Computed values

When the polar o-phase of HfO2 (Pca2₁) ((101) film, +3% epitaxial strain) is calculated with r2SCAN+rVV10, the mean Bader charge of Hf is 2.74 e and the mean Bader charge of O is -1.37 e.

We ran PBE0-D3(BJ) on the gas-phase reaction [GaCl2(OMe)]2 → 2 GaCl2(OMe) (remark: not checked against measurements) and found that its dissociation enthalpy at 298 K is 215.3 kJ/mol and its reaction entropy at 298 K and 1 bar is 207 J/(mol K).

When an anatase cell of 8 TiO2 units with 7 of its titanium atoms replaced by tin (single SQS, zero stress, space group P-42m) is calculated with GGA-PBEsol (remark: not checked against measurements), the lowest zone-center optical phonon (24-atom cell, no LO-TO splitting) is 51 cm-1 and the highest zone-center optical phonon (24-atom cell, no LO-TO splitting) is 745 cm-1.

When substitutional boron on the silicon site complexed with a lithium interstitial defect (B_Si–Li_i) in quartz (SiO2) [P3221, No. 154] (charge 0, C1 but nearly C2 symmetry, local vibrational mode: the 3rd highest of 4, in a phonon gap) is calculated with r²SCAN (remark: its lab check passed, but had no case like this), the isotope shift of the harmonic wavenumber (¹⁰B in place of ¹¹B at the defect's B) is 20.8 cm-1.

When gaseous CoCl2(NH2)⁺ (sextet, cation of: amidodichlorocobalt) is calculated with ωB97M-V//ωB97X-D3(BJ) (remark: the doublet is spin-contaminated, so the true gap may differ much), the electronic energy of the doublet relative to the sextet is 0.32 eV.

When N replacing one S atom in isolated 1L pentagonal PdS2 is calculated with HSE06 (remark: a charge is only barely stable), the most stable charge with Fermi level in mid gap is 0.00 e, the highest stable charge is 1 e and the lowest stable charge is 0.00 e.

When an adsorbed copper cluster of 5 atoms on clean GaN(10-10) (most stable horizontal arrangement) is calculated with r2SCAN+rVV10, the shortest Cu-Cu distance within the cluster is 2.35 Å, the shortest distance to a surface N atom is 1.91 Å, the net Bader charge on the cluster is 0.56 e, the net Hirshfeld spin moment on the cluster is 0.4 μB and the adhesion energy against the free cluster frozen in this shape (positive if bound) is 7.43 eV.

When substitutional Ga on an In site near the amorphous HfO2/amorphous In2O3 interface (distance from interface 1 into the amorphous In2O3: 3.1 Å) is calculated with HISS (remark: one site in one model; shallow levels aren't counted), the stable charge with the Fermi level at the VBM of amorphous In2O3 is 2 e and the stable charge with the Fermi level at the CBM of amorphous In2O3 is 0.00 e.

We ran GGA-PBEsol on GaN (wurtzite), Sc content 33.3% of all cation sites, adjacent basal planes filled in turn by Sc (free of stress, Ga32Sc16N48 per cell, coherent 180° polarization switching through the hexagonal layered form) (remark: not checked against measurements) and found that its switching barrier is 209.7 meV per formula unit and its energy of the reversed state relative to the start, with the dopants left in place is -2.1 meV per formula unit.

When a top Zr atom (originally bonded to already come out onto the surface, 6.4 Å from its site, and has 6 F) carrying 4 acac (the surface has 4 F fewer) on F-terminated m-ZrO2(-111) (18.0 F nm⁻²) (reconstructed surface, 1.33 nm² cell) is calculated with r2SCAN+rVV10 (remark: a state may be metastable; crowded by its periodic images; includes a rearrangement of the surface; the surface has many rebuilt forms, and lower ones may exist; the surface is metastable, as it has a lower form), the Bader charge of the Zr atom is 2.77 e, the total Bader charge of the ligands is -2.46 e, the outward displacement of the Zr atom is 0.37 Å, the length of the Zr atom's shortest bond to the surface is 2.12 Å and the number of the Zr atom's remaining bonds to the surface is 1.

When an isolated system of one neutral selenium atom and one neutral krypton atom (positive sign corresponds to δ+ on Kr, lowest electronic state obtained) is calculated with scalar-relativistic r2SCAN, the dipole moment (2.2 Å apart) is 3.24 D, the dipole moment (2.4 Å apart) is 2.98 D, the dipole moment (2.6 Å apart) is 1.47 D, the dipole moment (2.8 Å apart) is 1.10 D, the dipole moment (3 Å apart) is 0.78 D and the dipole moment (3.25 Å apart) is 0.49 D.

We ran DD-r2SCAN on substitutional carbon on the oxygen site complexed with substitutional fluorine on the oxygen site (C_O–F_O) in β-Ga2O3 [C2/m, No. 12] (ground-state configuration in each charge state) (remark: its two charges lie on unlike sites or axes; not checked against measurements) and found that its transition level above valence band (+1/-1) is 3.88 eV, its pressure coefficient of the transition level's height above the valence band (+1/-1) is 15 meV/GPa and its pressure coefficient of the transition level's depth below the conduction band (+1/-1) is 30 meV/GPa.